formula  symmetry  functional  total magnetic moment per atom [μB per atom]
VCo3  I4/mmm  DFT-PBE  0.6